Simulation summary

transition-state theory on HSE06-D3(BJ)//r2SCAN+rVV10 with a ωB97M-V cluster correction run on α-cristobalite SiO2(101) with 4.9 single silanols per nm², reaction O-BBr2* + H2O → O-BBr(OH)* + HBr (co-reactant's ligand exchange; following O-H* + BBr3 → O-BBr2* + HBr; the grafted B is bonded to one O of the surface), 1.63 nm² cell (remark: r2SCAN+rVV10 missed its lab check on barriers) finished: log10 of the rate of crossing the barrier in s⁻¹ (from the gas at 1 Torr, per free site, 400 °C) = 4.7, log10 of the rate constant of crossing the barrier in s⁻¹ (from the adsorbed state, 100 °C) = 5.8, log10 of the rate constant of crossing the barrier in s⁻¹ (from the adsorbed state, 200 °C) = 7.3, log10 of the rate constant of crossing the barrier in s⁻¹ (from the adsorbed state, 300 °C) = 8.2, log10 of the rate constant of crossing the barrier in s⁻¹ (from the adsorbed state, 400 °C) = 8.9
transition-state theory on RPBE//r2SCAN+rVV10 run on otherwise Cl-covered Ge(001) with a (2×1) reconstruction, reaction Si3H8(g) → SiH(SiH3)2* + H* (dissociative adsorption) at the two atoms of one dimer (bare Ge and bare Ge), 2.56 nm² cell (remark: r2SCAN+rVV10 missed its lab check on barriers) finished: log10 of the rate of crossing the barrier in s⁻¹ (from the gas at 1 Torr, per free site, 300 °C) = -6.0, log10 of the rate of crossing the barrier in s⁻¹ (from the gas at 1 Torr, per free site, 400 °C) = -5.0, log10 of the rate of crossing the barrier in s⁻¹ (from the gas at 1 Torr, per free site, 500 °C) = -4.2